{"formula": "Ta₇Nb₂Ga₄C₆", "sg": "P2/m, no. 10", "xc": "DFT-PBEsol", "magnetization M [μB per atom]": 0.0}
{"formula": "Cu₂CdSnSeS₃", "sg": "Cm, no. 8", "xc": "DFT-r2SCAN", "ΔHf [eV per atom]": -0.5}
{"formula": "Ru₂AlGe", "sg": "Fm3̄m, no. 225", "xc": "DFT-r2SCAN", "V/N [Å³/atom]": 13}
{"formula": "CaSc₃O₅", "sg": "Cmcm, no. 63", "xc": "DFT-r2SCAN", "mass density [g cm⁻³]": 4.00, "ΔE vs. competing phases [meV/atom]": 18, "cohesion energy [eV per atom]": 6.72, "total DOS at the Fermi energy [per eV per atom]": 0.22}